crystal	system	theory	remark	work function Φ at 2.2 nm⁻² [eV]	mean Bader partial charge summed over each adsorbate, at 2.2 adsorbates per square nanometer [e]	work function Φ at 4.3 nm⁻² [eV]	mean Bader partial charge summed over each adsorbate, at 4.3 adsorbates per square nanometer [e]
AlF adlayer on Al-terminated Al3Ta(110)	slab area 1.4 × 10⁻¹⁴ cm² per cell	rev-vdW-DF2	lies above a mixture of thinner and denser layers in rev-vdW-DF2	4.50	-0.15	5.09	-0.09